Formula & Symmetry & Method & Result & lab value \\
\hline
CdTi$_{3}$N$_{2}$ & P6$_{3}$/mmc, no. 194 & DFT-r2SCAN & atomic volume 12.7 Å3/atom & - \\
ordered Ba$_{0.5}$Sr$_{0.5}$TiO$_{3}$ & Fm$\bar{3}$m, no. 225 & r2SCAN with independent particles and HSE06's gap, at long wavelengths & long-wavelength birefringence in the independent-particle approximation 0.000; long-wavelength refractive index (IPA) 2.27 & Ba0.5Sr0.5TiO3 (alloy, Pm-3m): refractive index 2.37 (film, at 600 nm, 298 K) \\
BAsO$_{3}$ & Cc, no. 9 & r2SCAN, of the electrons alone, at long wavelengths & refr. index 1.773; refractive index anisotropy (Δn) 0.048 & - \\
NaScTi$_{2}$O$_{6}$ & P2$_{1}$/m, no. 11 & DFT-HSE06 & energy above the lowest-energy combination of other phases 26 meV per atom & - \\
silver iron sulfide & I$\bar{4}$2d, no. 122 & r2SCAN, averaged at 300 K & average hole effective mass 1.09 m0 & - \\
LiCaCd & Cmcm, no. 63 & DFT-r2SCAN & atomic volume 24.9 Å3/atom & - \\
Ca$_{2}$Mg$_{5}$Pd$_{3}$ & P4/mbm, no. 127 & DFT-r2SCAN & photon-energy span of the hyperbolic band 0.00 eV; metric chroma (C*) 19; CIE 1976 lightness (L*) 90; a* (CIE 1976 L*a*b*) -2; CIELAB b* 19; minimum plasma energy over polarizations 4.39 eV & - \\
RbIn3Ga2Te8 & C2/m & r2SCAN+rVV10 & net magnetic moment μ 0.00 μ_B/atom & - \\